With r²SCAN, we obtain for triclinic Ag$_2$AlGaCl$_2$Br$_6$ (P1) an energy of mixing ΔE$_{mix}$ (reference states: AgGaClBr$_3$ and AgAlClBr$_3$, both in space group P1) of 0.056 meV per atom.